Calculations on BaNiPdP4 (I-4m2) with DFT-r2SCAN yield an alloy formation enthalpy from the I4/mmm parent compounds BaPd2P4 and BaNi2P4 of 17.40 meV per atom.

Calculations on Ba2NiPd3P8 (P-4m2) with OFR2 (remark: doubtful: it includes the strain energy of another functional's geometry) yield an alloy formation enthalpy from the I4/mmm parent compounds BaPd2P4 and BaNi2P4 of 7.379 meV per atom.